Computed values

When Ca$_{4}$AgAs in P2/m is calculated with HSE06+D3(BJ) (remark: without LO-TO splitting), the highest-frequency Γ mode without LO–TO splitting is 207 cm-1.
When Al$_{3}$B$_{2}$As$_{5}$ in Imm2 is calculated with DFT (PBEsol) (remark: without LO-TO splitting), the highest-frequency Γ mode without LO–TO splitting is 602 cm-1.
When BaBi2Al2O7 in R32 (-0.75% biaxial strain in the (0001) plane) is calculated with DFT (PBEsol) (remark: without LO-TO splitting), the highest-frequency Γ mode without LO–TO splitting is 916 cm-1.
We ran DFT (PBEsol) on HfTa2V3C6 in P4mm (remark: without LO-TO splitting) and found that its highest-frequency Γ mode without LO–TO splitting is 753 cm-1.